Calculated properties

formula, system, functional, remark, result
bare W(110), "reaction CoCp2 → C10H9Co* + H* (by C-H scission; CoCp2 = bis(cyclopentadienyl)cobalt), 1.13 nm² cell", RPBE//r2SCAN+rVV10, not checked against measurements, "reaction energy to the adsorbed products, relative to the separated reactants -0.94 eV"
electron-induced heterolytic cleavage SiF2(SH) → SiF(SH)⁺ + F⁻ in the gas phase, -, B2GP-PLYP-D3(BJ)//ωB97X-D3(BJ), not checked against measurements, "Eth (thermochemical, 0 K) 10.57 eV"
intermediate of the gas-phase silylation WH2Cp2 + SiH4 → WH2(SiH3)Cp + CpH, "singlet, of the bonds the reaction breaks or makes it has only W-C (old) and W-Si (new)", ωB97M-V//ωB97X-D3(BJ), not checked against measurements; strong spin-orbit coupling is left out, "enthalpy minus the summed enthalpies of the isolated reactants, all at 298 K 93.0 kJ/mol"
reactant complex of the gas-phase abstraction Ir(EtCp)(cod) + CH3 → Ir(cyclo[CH2CH2CHCHCH2CHCHCH])(EtCp) + CH4, "doublet; cod: 1,5-cyclooctadiene", PBE0-D3(BJ)//ωB97X-D3(BJ), not checked against measurements, "enthalpy minus the summed enthalpies of the isolated reactants, all at 298 K -6.6 kJ/mol"
missing N atom at the 180° domain boundary on (21-30) in wurtzite-phase AlN, "inversion domain boundary (IDB*) stepping via migration of its kinks, kink spacing 2½ cells, +4% biaxial strain normal to the polar axis, q = +1, 83 Å² of wall per defect", HSE06 on r2SCAN+rVV10 geometries, "not checked against measurements; uncorrected for its images' field, which can attract the wall", "energy barrier for the domain wall to step through the defect in the easier direction 0.388 eV; energy barrier for the domain wall to step through the defect in the harder direction 0.390 eV; overall energy barrier for the domain wall to pass the defect, easier direction 0.800 eV; overall activation energy for the domain wall to cross the defect, harder direction 0.828 eV"
Si₂Ge≡Si• defect at a HfO2/SiO2 dielectric on Si0.75Ge0.25(001) pseudomorphic to Si, "0.4 Å into the Si0.75Ge0.25 from interface 1, the upper (001) face of Si0.75Ge0.25 against SiO2, total charge 0, reaction: Si• + H2O → Si-OH + H", r2SCAN + harmonic transition-state theory, "one path at one site in one model; the released atom ends up bonded, not free; an end point may not be fully relaxed; the start differs between HSE06 and r2SCAN; only H's modes are counted; no tunnelling; not checked against measurements", "forward kinetic isotope effect, kH/kD, at 125 °C 7.7; forward kinetic isotope effect, kH/kD, at 400 °C 3.3"
the gas-phase dissociative ionization e⁻ + MoH4 → MoH3⁺ (rearranged) + H + 2 e⁻, -, CCSD(T)//ωB97X-D3(BJ), not checked against measurements, "Eth (thermochemical, 0 K) 9.93 eV"
bond scission of adsorbed CH3NH that gives CH2NH* and H* on molybdenum (110), -, optB88-vdW//rev-vdW-DF2, the same calculation in rev-vdW-DF2 missed its lab check, transition-state energy relative to the adsorbed reactant 0.73 eV